transition-state theory on rev-vdW-DF2//r²SCAN+rVV10 predicts that the reaction SbH3(g) → SbH2* + H* (dissociative adsorption) at two bonded surface atoms (bare Si and bare Si) on Si(110) with H termination away from the reaction site (in-plane supercell area 1.25 nm²) (remark: r2SCAN+rVV10 missed its lab check on barriers) has a log10 of the rate in s⁻¹ per unoccupied site for gas-phase reactant at 1 Torr crossing the barrier at 400 °C of 3.9, a log10 of the rate in s⁻¹ per unoccupied site for gas-phase reactant at 1 Torr crossing the barrier at 600 °C of 3.5, a log10 of the rate in s⁻¹ per unoccupied site for gas-phase reactant at 1 Torr crossing the barrier at 800 °C of 3.2, a log10 of the rate in s⁻¹ per unoccupied site for gas-phase reactant at 1 Torr crossing the barrier at 1000 °C of 3.1, a lg(k/s⁻¹), adsorbed state → TS, at 400 °C of 11.2 and a lg(k/s⁻¹), adsorbed state → TS, at 600 °C of 11.4.
transition-state theory on rev-vdW-DF2//r²SCAN+rVV10 gives the etch step (*O)2SiF2 + ClF3(g) → (*O)SiF3 + *OClF2 (ClF3 breaking the Si-O back bond) on α-quartz SiO2(0001) with 9.7 F per nm² (1.44 nm² slab cell) (remark: r2SCAN+rVV10 missed its lab check on barriers; a lower path may exist) a base-10 logarithm of the forward rate per unoccupied site in s⁻¹, from the gas at 1 Torr, 25 °C of -21.6, a base-10 logarithm of the forward rate per unoccupied site in s⁻¹, from the gas at 1 Torr, 250 °C of -12.4, a base-10 logarithm of the forward rate per unoccupied site in s⁻¹, from the gas at 1 Torr, 600 °C of -7.4, a log10 of the rate coefficient in s⁻¹ for crossing the activation barrier from the adsorbed state, 25 °C of -13.8 and a log10 of the rate coefficient in s⁻¹ for crossing the activation barrier from the adsorbed state, 250 °C of -3.5.